Calculations on the reaction MoCl5 → MoCl4* + Cl* at a full inhibitor layer of aniline (bound by aniline + OH* → C6H6N* + H2O; 4.9 per nm²) on hydroxylated (0001) surface of wurtzite ZnO with 5.6 bridging OH groups per nm² (1.44 nm² periodic slab, gas held at 10 Pa) with transition-state theory on r2SCAN+rVV10 (remark: not checked against measurements; a structure isn't fully relaxed; from a constrained structure, not a true saddle; the adsorbed precursor is ionized, so this holds only at about one per cell; the polar slab has an unscreened field; with estimated vibrations) yield a log10(ν / s⁻¹) of the reaction out of the adsorbed state at 400 °C of 12.0 and a log10[k(400 °C)/s⁻¹] for the adsorbed precursor state reacting of -41.8.

With transition-state theory on r2SCAN+rVV10, we obtain for the reaction Hf(NMe2)4 → C8H23HfN4* + H* (by C-H scission; Hf(NMe2)4 = tetrakis(dimethylamido)hafnium) at a full inhibitor layer of butylsilane (bound by SiH3(nBu) → SiC4H10* + H2; 6.3 per nm²) on clean (0001) facet of Ru (1.57 nm² periodic slab, gas held at 10 Pa) (remark: not checked against measurements; a surface atom is drawn up, over an unknown barrier; from a constrained structure, not a true saddle; the inhibitors move aside, over an unknown barrier; the reference layer relaxed to a lower form; with estimated vibrations) a log10(ν / s⁻¹) of the reaction out of the adsorbed state at 250 °C of 8.6 and a log10[k(250 °C)/s⁻¹] for the adsorbed precursor state reacting of -59.9.

With transition-state theory on r2SCAN+rVV10, we obtain for the reaction [C6H5O]* + Ru(tmm)(CO)3 → [C6H5O]Ru(tmm)(CO)2* + CO (Ru(tmm)(CO)3 = tricarbonyl(trimethylenemethane)ruthenium) at a full inhibitor layer of phenol (bound by phenol → C6H5O* + ½ H2; 5.6 per nm²) on bare TiN(100) (1.78 nm² cell, gas at 10 Pa) (remark: not checked against measurements; from a constrained structure, not a true saddle; other bonds change too; with estimated vibrations) a log10(ν / s⁻¹) of the reaction out of the adsorbed state at 250 °C of 11.3 and a log10[k(250 °C)/s⁻¹] for the adsorbed precursor state reacting of -101.0.

Calculations on the reaction O-H* + CoCp2 → O-Co(C5H5)* + CpH (CoCp2 = bis(cyclopentadienyl)cobalt) on disordered RuO<sub>2</sub> layer on Ru(0001), with 3.8 OH per nm² (a model of ruthenium's native oxide) (1.57 nm² periodic slab, gas held at 10 Pa) with transition-state theory on r2SCAN+rVV10 (remark: this method missed its lab check on sticking probabilities; crowded by its periodic images; one patch of a glass that a learned potential made; the adsorbed molecule is an ion) yield a log10(ν / s⁻¹) of the reaction out of the adsorbed state at 250 °C of 13.2 and a log10[k(250 °C)/s⁻¹] for the adsorbed precursor state reacting of -6.9.

Calculations on the reaction MoO2(acac)2 → C10H13MoO6* + H* (by C-H scission, with the H going to the surface's N; MoO2(acac)2 = bis(acetylacetonato)dioxomolybdenum) on distorted bare cubic TaN(100) surface (1.54 nm² periodic slab, gas held at 10 Pa) with transition-state theory on r2SCAN+rVV10 (remark: this method missed its lab check on sticking probabilities; a structure isn't fully relaxed; crowded by its periodic images; other bonds change too; the adsorbed molecule has a nearly broken bond; the ideal slab's distortion is peculiar to this cell; with estimated vibrations) yield a log10(ν / s⁻¹) of the reaction out of the adsorbed state at 250 °C of 12.3 and a log10[k(250 °C)/s⁻¹] for the adsorbed precursor state reacting of 5.2.

Calculations on the reaction O-[C4H12NSi]* + Ru(EtCp)2 → O-Ru(EtCp)* + [C4H12NSi]EtCp (Ru(EtCp)2 = bis(ethylcyclopentadienyl)ruthenium) at a full inhibitor layer of bis(dimethylamino)dimethylsilane (bound by SiMe2(NMe2)2 + H* → SiC4H12N* + C2H7N; 2.0 per nm²) on amorphous MoO<sub>3</sub> with 4.1 OH/nm² (model of the native oxide on Mo) (1.46 nm² periodic slab, gas held at 10 Pa) with transition-state theory on r2SCAN+rVV10 (remark: not checked against measurements; a structure isn't fully relaxed; from a constrained structure, not a true saddle; one patch of a glass that a learned potential made; with estimated vibrations) yield a log10(ν / s⁻¹) of the reaction out of the adsorbed state at 250 °C of 13.6 and a log10[k(250 °C)/s⁻¹] for the adsorbed precursor state reacting of -14.6.

Calculations on the reaction Hf(NMe2)4 → Hf(NMe2)3* + NMe2* (Hf(NMe2)4 = tetrakis(dimethylamido)hafnium) at a full inhibitor layer of imidazole (bound by imidazole → C3H3N2* + ½ H2; 6.1 per nm²) on clean (110) facet of W (1.48 nm² periodic slab, gas held at 10 Pa) with transition-state theory on r2SCAN+rVV10 (remark: not checked against measurements; from a constrained structure, not a true saddle; with estimated vibrations) yield a log10(ν / s⁻¹) of the reaction out of the adsorbed state at 250 °C of 8.2 and a log10[k(250 °C)/s⁻¹] for the adsorbed precursor state reacting of -43.8.

Calculations on the reaction O-H* + HfCpCl3 → O-HfCl3* + CpH (HfCpCl3 = trichloro(cyclopentadienyl)hafnium) at a full inhibitor layer of acetylacetone (enol) (bound by Hacac + OH* → C5H7O2* + H2O; 3.3 per nm²) on a-HfO<sub>2</sub> with an OH site density of 6.7 sites/nm² (1.19 nm² periodic slab, gas held at 10 Pa) with transition-state theory on r2SCAN+rVV10 (remark: not checked against measurements; a surface atom is drawn up, over an unknown barrier; an unconfirmed saddle; one patch of a glass that a learned potential made; with estimated vibrations) yield a log10(ν / s⁻¹) of the reaction out of the adsorbed state at 250 °C of 12.0 and a log10[k(250 °C)/s⁻¹] for the adsorbed precursor state reacting of -8.5.